DFT results

Compound & Space group & System & Method & Remark & Calculated band gap [eV] \\
\hline
Pd5ZnAs & P4/mmm & - & HSE06 hybrid DFT & - & 0.00 \\
Hf4RuAlC2 & P-6m2 & - & HSE12s & - & 0.00 \\
RuTiCN & Amm2 & - & BEEF-vdW & - & 0.00 \\
Sr6Bi3IBr2 & C2/m & +1.5% biaxial strain in the (001) plane & DD-RSH-CAM & - & 1.66 \\
La2Al2O2Se3S & Pmc21 & fixed La2Ga2O2Se3S cell & DFT (PBEsol) & - & 1.49 \\
K2SnBrI3 & Immm & - & DD-r2SCANH+SOC & - & 1.37 \\
K2GeCl6 & I4/m & under +3% shear between [100] and [001] & GW (G0W0 from PBEsol) & - & 4.60 \\
Al6P5As & Pmm2 & fixed Ga6P5As cell & DFT (PBEsol) & - & 1.18 \\
Sn2SiGe5 & Cm & +3% biaxial (001) strain at constant perpendicular cell length & revM06 & - & 1.04 \\
MgMnNi4Au2N2 & I4/mmm & - & HSE06 hybrid DFT & not the ground state & 0.00 \\
CsBeAs & P63/mmc & - & DD-RSH-CAM+SOC & - & 1.14 \\
SnGe5N8 & F-43m & (001)-plane biaxial strain: -1.6% & HSE06 hybrid DFT & - & 3.20 \\